When the surface step CH₃NH₂(ads) → CH₃NH(ads) + H(ads) on CsCl-structured RuSi(110) with mixed Ru/Si termination is calculated with optB88-vdW//rev-vdW-DF2 (remark: the same calculation in rev-vdW-DF2 missed its lab check), the forward activation barrier from the adsorbed reactant is 1.24 eV and the transition-state energy relative to the gas-phase reactant is 0.08 eV.

We ran RPBE//rev-vdW-DF2 on *CH₂CHCH₂ → *CH₂CCH₂ + *H over Mo(321) and found that its forward activation barrier from the adsorbed reactant is 1.26 eV.

When CF₃C(O)O* → CF₃* + CO₂* on Rh(111) is calculated with rev-vdW-DF2 (remark: this method missed its lab check), the forward activation barrier from the adsorbed reactant is 1.83 eV.

We ran rev-vdW-DF2 on cyclo[CCH(O)CHCHCHCH]* + * → cyclo[CCCH(O)CHCHCH]* + H* over Ru(10-11) (remark: this method missed its lab check) and found that its forward activation barrier from the adsorbed reactant is 0.49 eV.

We ran optB88-vdW//rev-vdW-DF2 on the reaction HCl* → Cl* + H* on Ir(111) precovered with 5.8 CO per nm² (1.03 nm² cell) (remark: the same calculation in rev-vdW-DF2 missed its lab check on clean surfaces' barriers) and found that its forward activation barrier from the adsorbed reactant is 0.09 eV and its Ea,rev (from separately adsorbed products) is 0.96 eV.

When the reaction Co(CO)3(NO)* → Co(CO)3* + NO* on Si-terminated CoSi2(111) precovered with 2.7 O per nm² (1.12 nm² cell) is calculated with optB88-vdW//rev-vdW-DF2 (remark: the same calculation in rev-vdW-DF2 missed its lab check on clean surfaces' barriers; the surface itself rearranges; DFT didn't follow the whole path), the forward activation barrier from the adsorbed reactant is 0.72 eV, the Ea,rev (from separately adsorbed products) is 2.72 eV and the transition-state energy relative to the gas-phase reactant is 0.06 eV.

When the reaction Ti(HF)(NH)F* → Ti(NH)F* + HF* on N/Ti-terminated TiN(100) is calculated with r²SCAN+rVV10//rev-vdW-DF2 (remark: the same calculation in rev-vdW-DF2 missed its lab check; freeing the products takes more than this barrier; a reactant or product has no intact minimum), the forward activation barrier from the adsorbed reactant is 0.25 eV.

We ran r²SCAN+rVV10//rev-vdW-DF2 on the reaction Ni(dmap)2* → Ni(dmap)* + dmap* on Ni/Si-terminated NiSi(111) (dmap: 1-dimethylamino-2-propoxide) (remark: the same calculation in rev-vdW-DF2 missed its lab check; the surface itself rearranges; DFT didn't follow the whole path) and found that its forward activation barrier from the adsorbed reactant is 0.54 eV and its transition-state energy relative to the gas-phase reactant is -2.47 eV.